Calculated properties

Compound, Space group, System, Method, Remark, Lowest q = 0 optical phonon frequency ν_opt (minus sign if imaginary) [1/cm]
tetragonal Bi2NiAlO6, "P4/mmm, no. 123", -, SevenNet-l3i5 (machine-learned potential), -, -192.8
tetragonal Ga3As2Bi, "I-4m2, no. 119", -, LDA, -, 40.50
monoclinic Si5GeSb8, "Pm, no. 6", -, PET-OMat-S (machine-learned potential), -, -47.28
cubic FeCoPt2, "Fm-3m, no. 225", -, EAM (force field), not the ground state, 129.3
tetragonal MgZnO2, "P4/mmm, no. 123", ε_biax = -1.5% in the (001) plane, LDA+U, -, 197.7
trigonal CdHg2SeTe2, "P3m1, no. 156", "+3.6% shear, axes [1-100] and [11-20]", Stillinger-Weber (force field), -, 33.94
B32 LiGa, -, keeping the LiAl lattice, MACE-MPA-0 (machine-learned potential), -, 142.0
hexagonal CaHgOS, "P63mc, no. 186", "+1.6% equibiaxial strain in (0001), other strain components zero", r2SCAN, -, 16.31